[DFT-PBEsol] VIrRh2 (No. 123), neutral vacant vanadium site, 32 atoms per supercell, pure elements as reference: E_f = 3.6 eV
[DFT (r2SCAN)] beta-PbO2 (No. 136), magnesium substitutional on lead, doped with 25% magnesium: net spin magnetisation per cell = 2 Bohr magnetons, max. atomic spin moment ms = 0.372 Bohr magnetons